DFT results

Within LAK on r2SCAN geometries, an O atom (bonded to 2 In and 2 Zn at 1.98 to 2.20 Å) in low-density a-InGaZnO4 model with ρ = 4.75 g·cm⁻³ (non-defective cell, melt-quench realization 2) (remark: such values missed their lab check; a learned potential made the glass) is found to have a quadrupole coupling C_Q of ¹⁷O of -2.34 MHz.